Calculated properties

Task: estimate the LAK on r2SCAN geometries result for an In atom (bonded to 5 O; to 6 O without the defect; 3.30 Å from the defect) at interstitial H (charge -1; as H on metal; nearest metals In at 1.8 Å, In at 2.0 Å, Ga at 2.7 Å, Zn at 2.7 Å and Zn at 3.0 Å) in amorphous form of InGaZnO₄ (remark: such values missed their lab check, which had only other elements; a learned potential made the glass; usually not the lowest form at this charge; includes a lasting rearrangement of the glass).
Answer: quadrupole coupling C_Q of ¹¹⁵In -217 MHz